Simulation summary

DFT-LDA run on Au8Al (I4/mmm), (101)-oriented surface, 7.2 Å slab (remark: doubtful: it includes the strain energy of another functional's geometry) finished: surface energy γ = 1.6 J/m^2
PET-MAD-S 1.6 (machine-learned potential) run on SrPtPoO6 (P312), (11-20)-oriented surface, 10.8 Å slab finished: surface energy γ = 1.3 J/m^2
TASK run on ScPdGa (P-62m), (10-10)-oriented surface, 6.3 Å slab finished: DOS within ~0.2 eV of EF = 0.619 states/eV per atom
TASK run on Cs2Al2P2S (C2/m), (010)-oriented surface, 7.9 Å slab finished: ionization energy = 3.8 eV
GGA-PBEsol run on VFe4AlSi2 (R-3m), Ta incorporated on the vanadium sublattice, 1 in every 4 substituted finished: substitutional energy = 0.6 eV
GGA-PBEsol run on MnRhTe (F-43m), (110) surface, 4.3 Å film finished: net magnetization = 1.3 μ_B/atom
MS-PBEl run on VW, (001) film, about 9 Å thick ({110} on the underlying cubic axes), with Cr for the outermost V finished: calculated band gap = 0.0 eV
r2SCAN meta-GGA run on Mg2CdZn3Te6 (P1), In substituting for Mg (site 2 of 2), 1 in 4 finished: calculated largest spacing between adjacent energy levels near the Fermi level = 1.041 eV, calculated HOMO-LUMO energy gap ΔEHL = 0.000 eV
HSE06 hybrid DFT run on Dy2Pd2Cd (P4/mbm) finished: net magnetization = 2.1 μ_B/atom
PET-OMAD-S (machine-learned potential) run on ZrTi2Ni9 (R-3m) finished: atomic volume = 12 Å^3/atom
r2SCAN meta-GGA run on ordered Mg0.5Cd0.25Zn0.25O (P4/mmm), neutral missing Zn atom, 32 atoms/cell (remark: doubtful: the moment doesn't fit the electron count, so bands are partly filled on this k-mesh) finished: total spin moment ms of the cell = 1.756 μB, largest single-site spin moment (m_max) = 0.179 μB
r2SCAN meta-GGA run on LaRh4Sn6 (I-42m), (001) surface, 9.6 Å film finished: average nearest-neighbor distance = 2.662 Å, extent of the slab's atomic coordinates along the surface normal = 8.995 Å, shortest interatomic distance = 2.562 Å